First-principles data

Calculations on m-hafnium(IV) oxide (+1.5% (001) biaxial strain) with DFT (PBEsol) yield a mean electron mass of 1.32 electron masses. With PBE+D3(BJ), we obtain for rhombohedral ordered In0.5Ga0.5S (R3m) a mean electron mass of 0.16 electron masses. With WC, we obtain for In3AlP4 (P-43m) (+1.2% biaxial strain in the (001) plane) a mean electron mass of 0.10 electron masses. With PBE+D3(BJ), we obtain for triclinic MnReS4 (P-1) (remark: doubtful) a mean electron mass of 3.01 electron masses. Calculations on HfTi3O8 (C2/m) (+3.6% shear strain between [001] and [010]) with r2SCAN meta-GGA (remark: doubtful) yield a mean electron mass of 0.99 electron masses. With r2SCAN meta-GGA, we obtain for trigonal Pb6SeS2Te3 (P31m) a mean electron mass of 0.69 electron masses. With DFT (PBEsol), we obtain for In4GaBP6 (Cm) a mean electron mass of 0.14 electron masses. With DFT (PBEsol), we obtain for cubic Cs2CdPbBr6 (Fm-3m) (-1% (001) biaxial strain) a mean electron mass of 0.26 electron masses. Calculations on hexagonal ordered Ti0.5Hf0.5C (P6_3mc) with DFT (PBE) yield a mean electron mass of 0.38 electron masses. Calculations on beta-Y2Si2O7 (C2/m) (-1.5% biaxial strain in the (001) plane) with DFT (PBEsol) yield a mean electron mass of 0.51 electron masses. With r²SCAN+D3(BJ), we obtain for tetragonal ordered Ge0.2Si0.8C (I-4m2) (-1.2% axial strain in the [110] direction) a mean electron mass of 0.30 electron masses. Calculations on tetragonal ordered CsI0.5Br0.5 (P4/mmm) with revPBE yield a mean electron mass of 0.32 electron masses. With rSCAN, we obtain for a sheet of CrMoO6 (+1% biaxial strain in its plane) a mean electron mass of 1.13 electron masses. Calculations on tetragonal YInGa2N4 (I-4) with DFT (PBEsol) yield a mean electron mass of 0.20 electron masses. Calculations on In2Ga3AsN4 (P1) with r2SCAN meta-GGA yield a mean electron mass of 0.07 electron masses. Calculations on cubic GeTiO3 with optB86b-vdW (remark: doubtful) yield a mean electron mass of 0.63 electron masses. With DFT (PBE), we obtain for M'-yttrium orthotantalate a mean electron mass of 1.81 electron masses. Calculations on monoclinic InAl5P6 (Cm) (-1% axial strain in the [010] direction) with DFT (PBE) (remark: doubtful) yield a mean electron mass of 0.35 electron masses. Calculations on trigonal ordered In0.5Ga0.25Al0.25P (P3m1) with DFT (PBE) yield a mean electron mass of 0.11 electron masses. With DFT (PBEsol), we obtain for hexagonal carborundum (P6_3mc) (+0.5% (0001) biaxial strain) (remark: doubtful) a mean electron mass of 0.41 electron masses. In experiments on unstrained SiC (α, wurtzite, P63mc), the electron mass is 0.6 m_e. With PBE+D3(BJ), we obtain for trigonal ordered In0.25Ga0.75Se0.75S0.25 (P3m1) (at a pressure of 2 GPa) a mean electron mass of 0.11 electron masses. Calculations on high-temperature clinoenstatite (magnesium metasilicate) (C2/c) with LAK yield a mean electron mass of 0.43 electron masses. Calculations on SnPbI4 (P2/m) with PBE+rVV10L yield a mean electron mass of 0.31 electron masses. Calculations on rhombohedral PbB2GeO6 (R-3) with DFT (PBEsol) yield a mean electron mass of 0.57 electron masses.